First-principles data

r²SCAN gives Cs2S2O3·H2O (C2/m, #12) a high-frequency dielectric constant ε∞ (r2SCAN) of 2.81.
r²SCAN gives tetragonal perovskite strontium stannate a high-frequency dielectric constant ε∞ (r2SCAN) of 3.96.
r²SCAN gives CaSiP2 (I-42d, #122) a high-frequency dielectric constant ε∞ (r2SCAN) of 8.77.
r²SCAN gives Li4H3F (P3m1, #156) a high-frequency dielectric constant ε∞ (r2SCAN) of 2.65.
r²SCAN gives KSnAs (P63mc, #186) a high-frequency dielectric constant ε∞ (r2SCAN) of 8.73.
r²SCAN predicts that Sr2MgO2F2 (I4/mmm, #139) has a high-frequency dielectric constant ε∞ (r2SCAN) of 2.99.
r²SCAN predicts that barium chlorite (Ba(ClO2)2) (C2/m, #12) has a high-frequency dielectric constant ε∞ (r2SCAN) of 2.96.
r²SCAN gives lead chloride iodide (PbICl) (Pnma, #62) a high-frequency dielectric constant ε∞ (r2SCAN) of 6.62.
r²SCAN predicts that Cs2HfBrCl5 (Cm, #8) has a high-frequency dielectric constant ε∞ (r2SCAN) of 2.90.
r²SCAN predicts that SrPb(CO3)2 (Pm, #6) has a high-frequency dielectric constant ε∞ (r2SCAN) of 3.18.
Experimentally, Y2O3 (Ia-3) has an electronic permittivity of 3.64. r²SCAN predicts that Gd2S3-type yttrium oxide has a high-frequency dielectric constant ε∞ (r2SCAN) of 4.39.
r²SCAN predicts that PbBi2O3(TeO3) (Cmc21, #36) has a high-frequency dielectric constant ε∞ (r2SCAN) of 5.74.
r²SCAN predicts that cesium hydride (CsH) (Pm-3m, #221) has a high-frequency dielectric constant ε∞ (r2SCAN) of 3.44.
r²SCAN gives Ca2Ti3O8 (C2/m) a high-frequency dielectric constant ε∞ (r2SCAN) of 4.45.
r²SCAN gives NaBiTi2O6 (R3) a high-frequency dielectric constant ε∞ (r2SCAN) of 6.01.
r²SCAN predicts that Cs2SiAsP (P-1, #2) has a high-frequency dielectric constant ε∞ (r2SCAN) of 5.48.
r²SCAN predicts that RaBiO2Br (C2/m, #12) has a high-frequency dielectric constant ε∞ (r2SCAN) of 4.10.
r²SCAN gives bismuth tetratitanate (Bi2Ti4O11) (C2/c, #15) a high-frequency dielectric constant ε∞ (r2SCAN) of 5.92.
r²SCAN gives AgInSiTe4 (I-4, #82) a high-frequency dielectric constant ε∞ (r2SCAN) of 9.61.
r²SCAN gives ordered PbBr0.5Cl1.5 (P21/m, #11) a high-frequency dielectric constant ε∞ (r2SCAN) of 5.06.
r²SCAN predicts that BiCl2F (P21/m, #11) has a high-frequency dielectric constant ε∞ (r2SCAN) of 4.61.
r²SCAN predicts that LiAsP2O7 (P1) has a high-frequency dielectric constant ε∞ (r2SCAN) of 3.08.
r²SCAN predicts that Sc2WO6 (P21212, #18) has a high-frequency dielectric constant ε∞ (r2SCAN) of 4.85.
r²SCAN predicts that Ta2O3Cl4 (Pnma, #62) has a high-frequency dielectric constant ε∞ (r2SCAN) of 3.49.
r²SCAN predicts that RbSnF3 (R3c, #161) has a high-frequency dielectric constant ε∞ (r2SCAN) of 2.47.
r²SCAN gives K2NiH6 (Fm-3m) a high-frequency dielectric constant ε∞ (r2SCAN) of 2.70.
r²SCAN predicts that BeUO4 (I41/amd, #141) has a high-frequency dielectric constant ε∞ (r2SCAN) of 7.24.
r²SCAN gives KAg3S2 (P-3m1, #164) a high-frequency dielectric constant ε∞ (r2SCAN) of 4.36.
r²SCAN predicts that rhombohedral BaCeO3 (R-3c) has a high-frequency dielectric constant ε∞ (r2SCAN) of 4.92.
r²SCAN gives SrGaGeH (P3m1) a high-frequency dielectric constant ε∞ (r2SCAN) of 13.30.
r²SCAN predicts that CaZn2N2 (P-3m1, #164) has a high-frequency dielectric constant ε∞ (r2SCAN) of 6.98.
r²SCAN gives ZnGa2GeO6 (R3) a high-frequency dielectric constant ε∞ (r2SCAN) of 4.10.